{"formula": "amorphous InGaZnO₄ generated with a cooling rate of 270 K/ps", "case": "O atom (of a hydroxyl; neighbours Ga at 1.89 Å (which has 5 O), In at 2.27 Å (6 O), Ga at 2.31 Å (5 O); H at 1.002 Å; 1.0 Å from the defect) at interstitial H (charge +1; as a hydroxyl; nearest metals Ga at 2.5 Å, Ga at 2.6 Å, Ga at 2.7 Å, In at 2.8 Å and Zn at 2.8 Å)", "xc": "HSE06 ΔSCF on r2SCAN geometries", "remark": "a learned potential made the glass; without the cell's charged background, about 0.2 eV higher per unit of positive charge", "O 1s chemical shift in binding energy, referenced to the average of all O sites in the defect-free film [eV]": 1.27}